Crystal; Symmetry; System; Functional; Remark; Result
(010)-oriented Ni5As2 surface; Ibam, no. 72; thickness t = 11.2 Å; DFT-HSE06; -; D(E) averaged from about 0.2 eV below to about 0.2 eV above E_F 0.339 states/eV per atom
(100)-oriented Au2Cu2Sn surface; P4/mbm, no. 127; thickness t = 3.5 Å; DFT-PBEsol; -; γ_surf 1.14 J m-2
uranium oxysulfide; P4/nmm, no. 129; -; OFR2; doubtful; "D(E) averaged from about 0.2 eV below to about 0.2 eV above E_F 0.891 states/eV per atom; spin polarization ratio near the Fermi energy 90.89 %"
Si2Te2I; P-1, no. 2; freestanding sheet, 4 monolayers; HSE06+D3; -; "mean NN distance 2.433 Å; vertical distance between the top and bottom atoms 28.45 Å; mean spacing of neighbouring layers 7.718 Å"
SrSn2Te3; Pmc21; Bi substituting for Sn (6-fold site), 1 in 8; DFT-r2SCAN; doubtful: the moment doesn't fit the electron count, so bands are partly filled on this k-mesh; "total magnetization of the cell 0.889 Bohr magnetons; maximum local spin moment 0.244 Bohr magnetons"
Y6AsSb5; C2/m; (010) surface, 19.3 Å film; DFT-HSE06; doubtful: it includes the strain energy of another functional's geometry; γ_surf 1.09 J m-2
CoPd3Se6; R-3; -; PET-OMat-S (machine-learned potential); -; mean atomic volume 20.1 Å3/atom
Mg8YZn4; C2/m, no. 12; neutral Vac_Mg center (site 2 of 4), periodic cell with 52 atoms; DFT-r2SCAN; -; "mean radial shift ⟨Δr⟩ of the defect's first neighbours (negative if inward) -0.021 Å; greatest distance moved by any host atom 0.186 Å"
(010)-oriented AuAlS2 surface; P2/c, no. 13; thickness t = 7.1 Å; mTASK; -; valence band maximum below the vacuum level 5.30 eV
NiPdSi; P-62m, no. 189; -; r²SCAN+rVV10; -; mean atomic volume 12.5 Å3/atom
AuCuIn; -; film with its surfaces parallel to the (001) planes, slab thickness of about 14 Å, indexed in the ordered cell, In atoms nearest the surface replaced with Pd; HISS; -; calculated VBM–CBM gap 0.00 eV
FrAg3S2; P-3m1, no. 164; -; DFT-HSE06; -; "calculated widest band gap in the vicinity of the Fermi level 3.006 eV; calculated highest occupied to lowest unoccupied eigenvalue gap 3.006 eV"